First-principles data

- MoF6* → MoF5* + F* on Mo(110) precovered with 5.3 H/nm², in-plane cell area 1.12 nm²: RPBE//rev-vdW-DF2 (remark: DFT didn't follow the whole path; the saddle is mainly another motion than the bond's breaking; further bonds break past the saddle) activation energy (E_a) relative to the adsorbed reactant state 0.78 eV
- Ru(0001) with one hcp-bound O atom per four top-layer Ru atoms (2×2 periodicity), C atom (bonded to 3 H and C) of intact adsorbed butanal, surface coverage 0.99 nm⁻²: RPBE ΔSCF on r2SCAN+rVV10 geometries (remark: not checked against measurements) core-level C 1s binding-energy shift (relative to C bonded to 3 H and C in gaseous butanal, after adding the adsorbate-free surface's work function) -1.11 eV
- a-HfO2 and a-SiO2 between two TiN(001) electrodes (+1.7 O/nm²), Ti atom (bonded to 1 O at 2.02 Å and 5 N at 2.03 to 2.22 Å; bonded to the added O; in the electrode's outer plane against the amorphous HfO2) at interstitial O (2.0 Å into the amorphous HfO2 from the electrode's outer plane) in a stack: r2SCAN ΔSCF (remark: atoms' shifts narrowly missed their lab check; one small model of the interface; includes a wider rearrangement of the stack; atoms move off their sites) Ti 2p BE shift vs. the same atom without the defect 0.52 eV
- germanium (Fd-3m), Au occupying an interstitial site at a (111) extrinsic fault, net charge +1 e: r2SCAN (VASP) q_Bader(Au) at the lowest-energy site in or beside the fault -0.4 e, d_min(Au–Ge) at the lowest-energy site in or beside the fault 2.536 angstrom, Bader charge on Au in the bulk-like region far from the fault -0.4 e, shortest nearest-neighbour distance d(Au–Ge) at a site remote from the fault 2.543 angstrom
- methyl-functionalized amorphous SiO2 (model of SiOCH) with 2.8 Si-CH3/nm² and 1.4 OH/nm², reaction O-H* + Hf(MeCp)2Me2 → O-Hf(MeCp)2Me* + CH4 (Hf(MeCp)2Me2 = dimethylbis(methylcyclopentadienyl)hafnium), A = 1.45 nm² per cell: ωB97M-V//r2SCAN+rVV10 (remark: r2SCAN+rVV10 missed its lab check on barriers; one patch of a glass that a learned potential made; the slab may have a lower form) transition-state energy relative to the adsorbed state 0.49 eV, ΔE_TS (vs. separated reactants) -0.40 eV
- nitrided SiO2 on the polar faces of 4H-SiC, O vacancy (charge +2; 2.0 Å into the amorphous SiO2 from the interface at the Si face (0001) of 4H-SiC; nearest its centre are O at 1.6 Å, Si at 1.9 Å and C at 2.2 Å) in a stack: PBEsol on HSE06 geometries (remark: atoms' shifts narrowly missed their lab check; one small model of the interface; atoms move off their sites) defect-induced O 1s BE shift in the initial-state approximation (one atom, 1.6 Å from the defect center) 0.63 eV, defect-induced Si 2p BE shift in the initial-state approximation (one atom, 1.9 Å from the defect center) 0.34 eV, defect-induced C 1s BE shift in the initial-state approximation (one atom, 2.2 Å from the defect center) 0.78 eV, defect-induced O 1s BE shift in the initial-state approximation (one atom, 2.7 Å from the defect center) 0.48 eV, defect-induced Si 2p BE shift in the initial-state approximation (one atom, 2.8 Å from the defect center) 1.05 eV, defect-induced Si 2p BE shift in the initial-state approximation (one atom, 2.9 Å from the defect center) 0.73 eV
- cubic gallium antimonide, Sb-site H, q = -2, H relaxed into a vacancy–H_i-like complex, phonon–electron scattering omitted, n_def = 1 × 10^20 cm^-3: r2SCAN + T-matrix and Boltzmann transport (remark: this method missed its lab check on dopants that give free carriers; the defect's scattering is probably a little low; rough, as an atom is too loosely held to be harmonic) mean defect-induced phonon scattering rate at 0.5 THz 1.0 ns⁻¹, mean defect-induced phonon scattering rate at 1 THz 110 ns⁻¹, mean defect-induced phonon scattering rate at 1.5 THz 120 ns⁻¹, mean defect-induced phonon scattering rate at 2 THz 100 ns⁻¹, mean defect-induced phonon scattering rate at 3 THz 140 ns⁻¹
- oxygen interstitial in melt-quenched amorphous InGaZnO4 (3 K/ps), at a site where it rests at charge 0 as a peroxide ion, with O bonded to Zn at 2.08 Å, Ga at 2.20 Å, Zn at 2.21 Å, and O bonded to Ga at 1.93 Å, In at 2.20 Å, Fermi level at the conduction band minimum, against ½O2: DD-PBE0 (remark: a learned potential made the glass; not checked against measurements, and a related check on crystals missed; one site in one model) defect formation energy, q = 0 0.73 eV, defect formation energy, q = -2 -1.47 eV
- silicon-I, N-B pair (N_Si–B_Si), charge -1, spin 1/2, about C3v symmetry, nucleus: Si with 1 B at 2.01 Å and 3 Si at 2.36 to 2.38 Å, 2.01 Å from the atom with the most spin, mean of 3 alike: DD-PBE0 on HSE06 geometries (remark: sensitive to the k-mesh) net unpaired spin inside the atomic Voronoi polyhedron 0.016 electrons
- o-hafnium oxide (Pca21), Hf-site Si, Δμ_i = 0 for all elements, relative to the elemental phases: r2SCAN with HSE06 band edges (remark: not checked against measurements) defect formation energy at mid-gap 4.85 eV, equilibrium charge state for a mid-gap Fermi level 0.00 e
- BaF2 (111), reaction BaI* + F* → Ba vacancy + BaFI(g) at a top Ba atom (originally bonded to 7 F), surface area of 1.48 nm² per cell: r2SCAN+rVV10 (remark: not checked against measurements) desorption energy of the etching product 5.92 eV
- gas-phase reaction RuCp2 + Si(OH)3(Si(OH)3) → Ru(Si(OH)3)Cp + Si(OH)3(cyclo[CHCHCHCHCH]), second reactant: a molecular model of an oxygen vacancy, which is an Si-Si bond; surface modeled: silica: ωB97X-D3(BJ) reacting Ru-C bond length in reactant 1 2.17 angstrom, Mayer bond order of the reacting Ru-C bond in the first reactant 2.44, atomic charge of Ru in the first reactant from Hirshfeld population analysis 0.30 e, second-reactant Si-Si bond length for the bond that reacts 2.32 angstrom, Si–Si Mayer BO (reacting bond of reactant 2) 0.88, Hirshfeld atomic charge of Si at the reaction center in reactant 2 0.42 e